When CdTaS2 [P6_3/mmc] is calculated with r2SCAN+rVV10, for the best-conducting or the mean polarisation, the ħω_p of the lowest plasmon (most conductive polarisation or polarisation average) is 1.65 eV. We ran r2SCAN+rVV10 on Li4SrSb2 [R-3m] and found that its density ρ is 3.70 g/cm³, its energy above the convex hull of competing phases is -5 meV per atom and its cohesive energy is 2.91 eV/atom. We ran r2SCAN+rVV10 on stannite-type Cu2ZnSiTe4 and found that its heat of formation is -0.2 eV/atom. We ran r2SCAN+rVV10 on K3Ni2P2 [C2/m] and found that its plasma frequency anisotropy ω_p,max/ω_p,mid is 11.2. When Ca2CdP2 [Cmc2_1] is calculated with r2SCAN+rVV10, the static dielectric constant is 16. When NaRhO2 [P6_3mc] is calculated with r²SCAN, the density ρ is 5.99 g/cm³, the energy above the convex hull of competing phases is 36 meV per atom and the cohesive energy is 4.36 eV/atom. When Sc2Au [I4/mmm] is calculated with DFT-LDA, the cell volume per atom is 20 Å³ per atom. We ran r²SCAN on Li3PtH3 [P4/mmm] and found that its maximum directional plasma frequency ω_p,max is 4.45 eV, its root mean square Fermi velocity is 7.86 10⁵ m/s, its ρ_0λ is 31.6 10⁻¹⁶ Ω m², its best-axis ρλ product is 21.2 10⁻¹⁶ Ω m² and its spin polarization of the current (negative for minority spin) is 0.0 %.